When Tm2GeTe4 [P4122] is calculated with r2SCAN+rVV10, the average volume per atom is 31.4 Å3/atom. We ran DFT-r2SCAN on a (312) slab of Ti7Mn8Sn5 [I4/m] and found that its electron work function is 4.21 eV. We ran r2SCAN+rVV10 on Sc2Te3 [P-31m] and found that its ΔHf is -1.41 eV/atom. When YPt4In [Cmc21] is calculated with DFT-r2SCAN, the magnetization M is 0.00 μB per atom. We ran DFT-r2SCAN on Ti20CrAl11 [P4/mmm] and found that its average volume per atom is 16.4 Å3/atom. We ran r2SCAN+rVV10 on La2WO5(O2) [P3] and found that its average volume per atom is 13.0 Å3/atom. When Be4SnS4 [Pm] is calculated with r2SCAN+rVV10, the largest atomic magnetic moment is 0.14 Bohr magnetons, the μ_0M_s is 0.00 T and the magnitude of the spin polarization at the Fermi level is 0.00 %. When Ni2SeS [Pmmn] is calculated with r2SCAN+rVV10, the calculated smallest direct gap is 0.64 eV. When La8Fe4Ti4GeAsP2N12 [Pmm2] is calculated with DFT-r2SCAN, the bulk elastic modulus is 113 GPa. When Sb2S3 [Pnma] is calculated with HSE06+D3, the calculated E_gap is 1.69 eV. Experiment gives it a band gap of 1.72 eV (stibnite). When Sc2Si2N4Se [Pmn21] is calculated with r2SCAN+rVV10, the volumetric mass density is 3.93 g/cm^3, the energy relative to competing phases is 223 meV atom⁻¹ and the atomization energy per atom is 5.95 eV/atom. We ran DFT-r2SCAN on Ba3Ru2P4 [C2/c] and found that its volumetric mass density is 5.24 g/cm^3, its energy relative to competing phases is 21 meV atom⁻¹, its atomization energy per atom is 4.71 eV/atom and its N(EF) is 0.25 per eV per atom. When HfSiF8 [Pnma] is calculated with r2SCAN+rVV10, the ΔHf is -3.69 eV/atom. We ran DFT-r2SCAN on Lu3FeCo2C3 [P-4m2] and found that its largest atomic magnetic moment is 1.88 Bohr magnetons, its μ_0M_s is 0.00 T, its magnitude of the spin polarization at the Fermi level is 0.00 % and its magnetic energy difference ΔE = E_other − EFM (lowest-energy other order) is -84 meV per magnetic atom. We ran r2SCAN+U on BaNiInO4 [P21/c] (remark: the magnetic order is undecided) and found that its magnetization M is 0.14 μB per atom. We ran DFT-r2SCAN on CeYPaO6 [Imm2] and found that its direction-averaged CLTE at room temperature (full QHA with r2SCAN) is 10.1 ×10⁻⁶ K⁻¹ and its absolute ratio of negative- to positive-Grüneisen mode contributions to thermal expansion at room temperature, calculated with r²SCAN is 0.00 %. When Ru2IrO5 [P4/m] is calculated with DFT-r2SCAN, the ΔHf is -0.71 eV/atom. When (KrF2)(ClF5) [P212121] is calculated with r2SCAN+rVV10, the bulk elastic modulus is 10 GPa. When Mn2NiCu2Al [C2/m] is calculated with DFT-r2SCAN, the largest atomic magnetic moment is 4.04 Bohr magnetons, the μ_0M_s is 0.00 T, the magnitude of the spin polarization at the Fermi level is 0.00 % and the magnetic energy difference ΔE = E_other − EFM (lowest-energy other order) is -124 meV per magnetic atom. When Fe3Ru3Ag [P3m1] is calculated with DFT-r2SCAN, the average volume per atom is 13.5 Å3/atom. We ran DFT-r2SCAN on YScMnNiIr [Cc] and found that its volumetric mass density is 7.97 g/cm^3, its energy relative to competing phases is 70 meV atom⁻¹, its atomization energy per atom is 5.19 eV/atom and its N(EF) is 0.72 per eV per atom. When V3Ni2Si [Fd-3m] is calculated with DFT-r2SCAN, the bulk elastic modulus is 199 GPa. When trigonal Mg3As2 is calculated with r2SCAN+rVV10, the calculated smallest direct gap is 1.70 eV. Experimentally, Mg3As2 (cubic, Ia-3) has a band gap of 2.6 eV. We ran DFT-HSE06 on BaMg2Sb2 [P-3m1] and found that its calculated smallest direct gap is 2.11 eV.